Computed values

hexagonal Cu1 La3 S7 Zr1 [P6_3] was studied in HISS, where its theoretical electronic band gap equals 3.21 eV.
Within HSE06 hybrid DFT, rhombohedral Ge3 Pb1 Te4 [R-3m] is found to have a theoretical smallest direct gap of 0.773 eV.